{"formula": "trigonal BaFePtO6", "sg": "P-31c, no. 163", "case": "spin-restricted", "xc": "LDA", "remark": "doubtful: it includes the strain energy of another functional's geometry", "ΔE relative to the FM-initialized calculation [meV per Fe atom]": 309.8}
{"formula": "orthorhombic Ta2CoB2", "sg": "Immm, no. 71", "xc": "PET-OMat-S (machine-learned potential)", "remark": "without LO-TO splitting", "highest phonon wavenumber at q = 0 (without LO–TO splitting) [cm^-1]": 553}
{"formula": "cubic CuVO3", "sg": "Im-3, no. 204", "xc": "PBEsol", "mean atomic volume [A^3/atom]": 9}
{"formula": "tetragonal YTiVIr2", "sg": "I-4m2, no. 119", "xc": "HSE03", "density of electronic states g(E) within roughly 0.2 eV on either side of the Fermi level [states/eV per atom]": 0.549}
{"formula": "cubic Ti4Rh4AsP3", "sg": "P-43m, no. 215", "xc": "revTPSS", "mean atomic volume [A^3/atom]": 16}
{"formula": "TeSe2", "sg": "C2", "xc": "r2SCAN+rVV10", "formation enthalpy [eV/atom]": 0.0}
{"formula": "rhombohedral MoTiCSi", "sg": "R3m, no. 160", "case": "at a pressure of 1.5 GPa", "xc": "BLYP", "density of electronic states g(E) within roughly 0.2 eV on either side of the Fermi level [states/eV per atom]": 0.790, "average electron speed at the Fermi level [10⁵ m/s]": 3.303}
{"formula": "orthorhombic InGa4P2As3", "sg": "Imm2, no. 44", "case": "-3% strain along the [010] axis, no transverse cell relaxation", "xc": "PBEsol", "average electron effective mass [mₑ]": 0.06}
{"formula": "orthorhombic CsKPdSe2", "sg": "Imm2, no. 44", "xc": "HSE06", "mean atomic volume [A^3/atom]": 31}
{"formula": "monoclinic CuAu5", "sg": "P2/m, no. 10", "xc": "r2SCAN", "density of electronic states g(E) within roughly 0.2 eV on either side of the Fermi level [states/eV per atom]": 0.262}
{"formula": "VPdGa", "sg": "P63/mmc", "xc": "PET-OMat-S (machine-learned potential)", "remark": "not the ground state", "C44 [GPa]": 36.35, "Poisson's ratio (Voigt–Reuss–Hill average)": 0.330, "longitudinal sound speed in the polycrystalline material [km/s]": 4.924, "transverse wave speed cT in a polycrystalline solid [km/s]": 2.483, "Debye temperature from elastic constants [K]": 338.5}
{"formula": "orthorhombic Mn3CoPtNi7", "sg": "Pmm2, no. 25", "xc": "optB86b-vdW", "calculated Eg [eV]": 0.0}